At the HSE06 on r2SCAN+rVV10 geometries level, a vacuum-separated Hf0.5Zr0.5O2 (110) slab containing 6 cation planes and constructed from the tetragonal structure (space group P42/nmc) (indexed on a 3.6 × 3.6 × 5.2 Å cell, Hf and Zr in alternate planes, with 1 × (O replaced by NH) on each face per 26 Å² cell) (remark: not checked against measurements; the bare film is only metastable; it may have no barrier to the lower form; only metastable) shows an energy of reaction of the bare film with NH3 to release H2O, per O replaced by NH (exothermic if negative) of 0.829 eV.